Calculated properties

We ran PBEsol on HSE06 geometries on Cu on Ga's site in zinc-blende GaP (F-43m) (charge -1, spin 1/2, about C1 symmetry, nucleus: P with 1 Cu at 2.29 Å and 3 Ga at 2.32 to 2.35 Å, 2.29 Å from the atom with the most spin) and found that its Voronoi spin population of the atom is 0.050 electrons.
We ran r²SCAN on an O atom (bonded to 4 Zn; 3.94 Å from the defect) at an O vacancy holding two H (charge +2; as one H on metal and a hydroxyl; the missing O was bonded to 2 In and 2 Zn; nearest metals Zn at 1.9 Å, In at 2.2 Å, In at 2.5 Å, Zn at 2.6 Å and Ga at 3.3 Å) in amorphous InGaZnO_x (In/Ga/Zn molar ratio 1/1/2) (remark: such values missed their lab check; a learned potential made the glass; the sign means little, as η is near 1) and found that its ¹⁷O quadrupole coupling constant (C_Q) is -2.02 MHz and its asymmetry parameter of the nuclear quadrupole interaction is 0.97.
We ran LAK with a full core hole on r²SCAN geometries on an O atom (neighbours Zn at 1.98 Å (which has 4 O), In at 2.11 Å (6 O), In at 2.18 Å (6 O), In at 2.19 Å (5 O); 2.28 Å from the defect) at an O vacancy (charge +2; the missing O was bonded to 3 In and 1 Zn; nearest metals In at 2.2 Å, In at 2.4 Å, In at 2.4 Å, Zn at 2.9 Å and Ga at 3.5 Å) in amorphous In-Ga-Zn oxide (In:Ga:Zn = 2:1:1) (1 eV broadening, energy scale calibrated to ZnO's measured peak) (remark: not checked against measurements; a learned potential made the glass; includes a lasting rearrangement of the glass) and found that its O K-edge XANES peak height (absolute cross section, peak 1 of 2) is 1.20 Mb and its peak absorption cross section at the oxygen K edge (2nd peak out of 2) is 0.96 Mb.
We ran r²SCAN ΔSCF on r²SCAN+rVV10 geometries on a surface N atom (bonded to 3 Ti, and to Si of the adsorbate; 0.1 Å above the adsorbate-free surface's top heavy atom) beside the adsorbed product of the step N-H* + SiH(NMe2)3 → N-SiH(NMe2)2* + HNMe2 on TiN(111), with a full layer of NH in the places of the next N (coverage 1.08 per nm²) (remark: its lab check passed, but had no case like this; an idealized termination; the product may have lower forms) and found that its BE(N 1s) relative to the Fermi edge with single-line experimental calibration is 396.44 eV, its E$_{B}$(N 1s) − E$_{B}$(substrate N 1s) is -0.78 eV, its ΔBE_initial(N 1s) vs. substrate peak is -1.15 eV and its N 1s XPS shift due to final-state effects, measured from the substrate's own peak is 0.37 eV.
When the N$_{\mathrm{i}}$-Y$_{\mathrm{Al}}$ associate in w-aluminum nitride (charge +1, spin 1, about C1 symmetry, nucleus: Al with 5 N at 1.85 to 2.30 Å, 2.3 Å from the atom with the most spin) is calculated with DD-PBE0 on HSE06 geometries, the ²⁷Al quadrupolar coupling constant is 17.4 MHz and the Voronoi spin population of the atom is 0.020 electrons.
When the wet-etch step in which aqueous HF$_{2}$⁻ cleaves the SiC or SiCO model cluster SiF$_{3}$-CH$_{2}$CH$_{2}$SiH$_{3}$ at the Si-C bond (explicit solvation by 3 further H2O, 1 mol dm⁻³ etchant, by an associative mechanism) is calculated with r²SCAN-D4/SMD//B3LYP-D4 (remark: this method missed its lab check), the product-complex free energy at 25 °C, referenced to the free reactants is -103.9 kJ/mol.
We ran a mean-field microkinetic model on optB88-vdW//rev-vdW-DF2 (worse than guessing on published processes) on thermal ALD of Ru on Ru(0001) from RuH2(PF3)4, then H2O (doses: 10 Pa for 2 s then 100 Pa for 10 s, with 5 s purges) (remark: this model missed its lab check; no growth of Ru, with solid RuO2 favoured; that may be false, as this functional puts deposition too far uphill; a gap in growth may be false, as a full layer can jam in the model) and found that its net number of Ru atoms deposited per unit area per cycle at 200 °C is 0.00 atoms/nm².
We ran HSE06 on W on Al's site in Al4Sb3As (P-43m) (an ordered alloy) and found that its most positive stable charge state is 1 e and its lowest stable charge state q is 0.00 e.
When the reaction Ti(NMe2)* + F* + HNMe2(g) → Ti(NMe2)2* + HF(g) at a top Ti atom (originally bonded to 4 O and 2 F) on fluorinated anatase TiO$_{2}$(101) with an F coverage of 10.3 nm⁻² (simulation cell with a 1.16 nm² cross-section parallel to the surface) is calculated with HSE06-D3(BJ)//r²SCAN+rVV10 (remark: not checked against measurements; a state may be metastable), the reaction energy for uptake of the ligand is 1.01 eV.
When polar o-HfO$_{2}$ with 18.8% of the cations replaced by Ho and 4.69% of the O sites left vacant as compensation (zero stress, single Hf$_{26}$Ho$_{6}$O$_{61}$ SQS, single domain, axis 1 ∥ long axis, axis 3 ∥ P (fluorite reference)) is calculated with HSE06 (remark: not checked against measurements; the polar phase is strongly distorted), the C44 is 76 GPa, the C55 is 59 GPa and the C66 is 80 GPa.
We ran rev-vdW-DF2 on Cu(CF3C(O)CC(CF3)O)(hfac) adsorbed on Al/Cu-terminated θ-CuAl2(101) (hfac: hexafluoroacetylacetonate) (remark: the surface itself rearranges) and found that its shortest interfacial Cu–Al bond, adsorbate Cu to surface Al is 2.37 Å, its nearest-neighbour distance from adsorbate Cu to surface Cu is 2.39 Å, its shortest interfacial O–Al bond, adsorbate O to surface Al is 1.78 Å, its shortest interfacial C–Al bond, adsorbate C to surface Al is 2.04 Å, its longest oxygen-carbon bond length in the adsorbate is 1.34 Å and its longest C-C bond length in the adsorbate is 1.55 Å.
When the band of the antisymmetric C-H stretch of CH3 bonded to N (the lower in wavenumber of 2 such; one mode per cell) at the reacting site after the step Hf(NEtMe)4 → Hf(NEtMe)3* + NEtMe* on bare Ge(100), with buckled dimers (p(2×2)) (1.3 nm² cell) is calculated with PBEsol (remark: not checked against measurements; another conformer than in r2SCAN+rVV10; the product may have lower forms; rough, from few k-points), the in-plane IR intensity per cell (x + y) is 43 km/mol.
When an In atom (bonded to 6 O; 2.82 Å from the defect) at interstitial H (charge +1; as a hydroxyl; nearest metals In at 2.4 Å, In at 2.4 Å, In at 2.8 Å, In at 2.9 Å and In at 2.9 Å) in In-Ga-O in the amorphous phase (In:Ga at. ratio 3:1) is calculated with LAK on r²SCAN geometries (remark: such values missed their lab check, which had only other elements; a learned potential made the glass), the ¹¹⁵In C_Q is 251 MHz.
When the band of the Si-O stretch of OH bonded to Si (mixed with the motion of the slab's own bonds; the highest in wavenumber of 3 such; one mode per cell) at the reacting site after the step O-H* + SiPh(OMe)3 → O-SiPh(OMe)2* + MeOH on α-cristobalite SiO$_{2}$(101) slab bearing 4.9 single silanols (≡Si-OH) per square nanometer of surface (cell covering 1.6 square nanometres) is calculated with PBEsol (remark: another conformer than in r2SCAN+rVV10; the product may have lower forms), the d$_{avg}$ of the bonds involved in the stretching mode is 1.612 Å.
We ran HSE06 on C$_{\mathrm{i}}$ in cubic BN (boron nitride) (F$\bar{4}$3m, #216) (-1 charge state with 1 unpaired e⁻) (remark: from a small supercell, whose images affect the defect strongly) and found that its smallest eigenvalue of the on-site force-constant matrix of C is 14.0 eV/Å², its C self-force constant in the principal direction of intermediate stiffness is 64.8 eV/Å² and its largest eigenvalue of the on-site force-constant matrix of C is 82.7 eV/Å².
When CHOH adsorbed on Ir(211) precovered with 12.8 F per nm² (1.09 nm² cell) is calculated with rev-vdW-DF2 (remark: this method missed its lab check on clean surfaces), the ΔE$_{form}$ with CH$_{4}$, H$_{2}$O and H$_{2}$ gases as the energy reference is 0.33 eV and the change in adsorbate binding energy from the clean surface (positive = weakened, negative = strengthened) is -0.13 eV.
We ran PBEsol at r²SCAN's lattice on the N$_{\mathrm{O}}$-N$_{\mathrm{O}}$ associate in rutile stannic oxide (P4$_{2}$/mnm, #136) (charge -1, Cs but nearly C2h symmetry) and found that its average N–Sn bond length (3 bonds) for the defect N atom closer to its nearest Sn is 2.067 Å and its mean N–Sn distance over 3 neighbors of the defect N with the longer nearest-Sn distance is 2.067 Å.
When one H2 molecule in amorphous Y2O3 (at one cell's bottleneck, in a ring of 3 Y and 3 O atoms, centred 1.68 Å from the nearest atom of the undisturbed glass, closest contact H to O 1.62 Å) is calculated with transition-state theory on r²SCAN+rVV10 (remark: not checked against measurements; a learned potential made the glass; bonds of the glass change; for the intact gas, which may also react with the glass; counted from a lower form of the glass; a lower path may be missing; uncertain by an order of magnitude or more; a real film may be far more permeable), the log10 of that cell's dilute-gas permeability in mol/(m s Pa) at 25 °C is -47.4, the log10 of that cell's dilute-gas permeability in mol/(m s Pa) at 200 °C is -34.9 and the log10 of that cell's dilute-gas permeability in mol/(m s Pa) at 400 °C is -28.6.
We ran rev-vdW-DF2 on the reaction Zr(C2H4)CpCl2* → ZrCpCl2* + C2H4* on Al-terminated D023-ZrAl3(110) (remark: this method missed its lab check) and found that its forward activation barrier from the adsorbed reactant is 0.06 eV.
When Ge on Ga's site next to interstitial N in wurtzite GaN (P63mc) (in its lowest form at each charge) is calculated with HSE06 (remark: not checked against measurements), the P$_{min}$ (q = 0), lowest principal value of the elastic dipole tensor P$_{ij}$ (P > 0 for expansion) is 8.9 eV, the intermediate principal elastic dipole component, charge 0 (sign convention: positive = expansive) is 10.5 eV and the P$_{1}$ in the 0 charge state (elastic dipole principal values ordered P$_{1}$ ≥ P$_{2}$ ≥ P$_{3}$, positive for dilatation of the crystal) is 21.4 eV.
We ran r²SCAN on Mg on Zr's site next to Y on Zr's site in monoclinic ZrO2 (P21/c) (in its lowest form at each charge) (remark: the pair may not be bound; not checked against measurements) and found that its lowest eigenvalue of the elastic dipole tensor in charge state -3, with the Fermi level at the VBM (positive for lattice expansion) is 5.4 eV, its intermediate principal component of the defect elastic dipole in charge state -3, Fermi energy at the valence-band maximum, positive for a defect that expands the host is 5.9 eV and its largest principal value of the elastic dipole tensor in charge state -3 with the Fermi level at the VBM (positive for lattice expansion) is 19.9 eV.
When an In atom (bonded to 5 O; to 6 O without the defect; 2.56 Å from the defect) at an O vacancy holding one H (charge +1; as H on metal; the missing O was bonded to 4 In; nearest metals In at 2.3 Å, In at 2.4 Å, In at 2.5 Å, In at 2.6 Å and In at 3.5 Å) in In$_{2}$O$_{3}$ (amorphous) is calculated with r²SCAN (remark: such values missed their lab check, which had only other elements; a learned potential made the glass), the ¹¹⁵In C_Q is -289 MHz and the asymmetry parameter of the nuclear quadrupole interaction is 0.49.
When one Nb atom on free-standing monolayer 1H-MoS2 with O in place of both S atoms of one column is calculated with HSE06+rVV10 on r²SCAN+rVV10 geometries (remark: the same calculation in r2SCAN+rVV10 missed its lab check), the saddle-point energy for permeation relative to the free atom is -1.88 eV and the transition-state energy for passing through the sheet, relative to an adatom on the pristine sheet is 0.81 eV.
We ran r²SCAN on zirconium at the coincidence-lattice interface of rhodium (111) with the (0001) face of β-phase Si$_{3}$N$_{4}$ (substituting for Rh 0.8 Å from the interface plane, one solute atom per 1.56 nm², matched at 25:3 surface cells, rotated by 30°, Si$_{3}$N$_{4}$ strained by 2% and 2%) (remark: not checked against measurements; an idealized interface, with no sites tried inside the Si3N4) and found that its segregation energy relative to a substitutional site in bulk Rh (negative = favorable segregation) is -0.77 eV.